DFT results

LiYC [F-43m] was studied in HSE06 hybrid DFT, where its theoretical E_gap equals 1.45 eV.
Within mBEEF, LiGaO2 [I-42d, No. 122] is found to have a formation enthalpy of -2.28 eV/atom.